First-principles data

Task: estimate the r2SCAN result for ScIn₂GaN₄ (space group #12).
Answer: E_form -0.50 eV/atom